DFT results

PBE gives BSb [F-43m] a crystal density of 6.002 g/cc, an average nearest-neighbour interatomic distance of 2.284 Å, a lattice parameter a of 5.274 Å and an average Sb-site bond length (4 nearest neighbors) of 2.284 Å.
PBEsol gives tiemannite (HgSe) a v_L (polycrystal) of 2.965 km s⁻¹, a v_t (polycrystal) of 1.335 km s⁻¹ and a θ_D^el of 146.0 K. Measurements on it find a Debye temperature of 151 K (zincblende, from elastic constants, low-temperature limit).